Simulation summary

crystal & symmetry & case & theory & electronic density of states near the Fermi level (within about 0.4 eV) [states/eV per atom] \\
\hline
NbW$_4$S$_8$Se$_2$ & Cm & neutral sulfur-site vacancy (site 1 of 8), 30 atoms per supercell & rVV10 & 0.327 \\